With r²SCAN on r²SCAN+rVV10 geometries, we obtain for a Hf atom (bonded to 4 N, and to 2 O of the surface) of intact adsorbed Hf(NMe2)4 on clean m-HfO₂(001) (0.95 nm⁻² coverage) (remark: the surface is metastable, as it has a lower form; partly dissociated, with a bond stretched by over 18%; includes a rearrangement of the slab) a Bader charge of Hf (ground state) of 2.47 e, a Bader charge of Hf (with the core hole, counting its charge) of 2.48 e and an adsorbate's gain of Bader electrons with the core hole (which overstates the charge transfer) of 0.27.